Crystal	Space group	Case	Method	Result	measured
pyrite-type SiO2	Pa-3	-	PBE0	computed band gap 7.4 eV	SiO2 (quartz, P3121): band gap 9.0 eV (approximate)
Be2CaN2	I4/mcm	neutral nitrogen monovacancy, N-rich	r2SCAN	formation energy 5.3 eV	-
Ti5S6	P-3m1	-	r²SCAN+rVV10	mean atomic volume 16 Å3/atom	-
WMgN2	P-6m2	-	HSE06	computed minimum vertical gap between the valence and conduction bands 2.40 eV; computed E_gap with SO coupling 1.44 eV	-
Sn3Zn10O13	P-3m1	-	r2SCAN	⟨γ⟩_Wulff 0.48 J/m^2; flatness of the equilibrium crystal habit 1; elongation of the Wulff shape 1.53; degree of sphericity of the equilibrium crystal habit 0.84; E_f of a 5 nm nanoparticle -1.475 eV per atom	-
AuSi7P16O56	P-1	-	r2SCAN	formation energy per atom -2.4 eV per atom	-
HfB4O8	C2/c	-	r2SCAN	magnetic moment 0.0 Bohr magnetons per atom	-
Ba24TlN8F23	Cm	-	r²SCANh	computed band gap 1.0 eV	-